{"formula": "DySnGe", "sg": "Cmcm", "xc": "r²SCAN", "elastic constant (C11) [GPa]": 139, "elastic constant (C12) [GPa]": 50.0, "elastic constant (C13) [GPa]": 62.0, "elastic constant (C22) [GPa]": 85.6, "elastic constant (C23) [GPa]": 42.9, "elastic constant (C33) [GPa]": 143}
{"formula": "monoclinic C4H21NO6", "sg": "P21/m, No. 11", "xc": "r²SCAN+rVV10", "elastic constant (C11) [GPa]": 21.3, "elastic constant (C12) [GPa]": 8.7, "elastic constant (C13) [GPa]": 10.7, "elastic constant (C22) [GPa]": 32.6, "elastic constant (C23) [GPa]": 11.3, "elastic constant (C33) [GPa]": 29.9}
{"formula": "Cr3(PO4)2", "sg": "P21/c", "xc": "r²SCAN+U", "elastic constant (C11) [GPa]": 152, "elastic constant (C12) [GPa]": 83.5, "elastic constant (C13) [GPa]": 57.7, "elastic constant (C22) [GPa]": 169, "elastic constant (C23) [GPa]": 46.8, "elastic constant (C33) [GPa]": 246}
{"formula": "orthorhombic TiRu3P2", "sg": "Pmc21, No. 26", "xc": "r²SCAN", "elastic constant (C44) [GPa]": 119, "elastic constant (C55) [GPa]": 44.2, "elastic constant (C66) [GPa]": 113}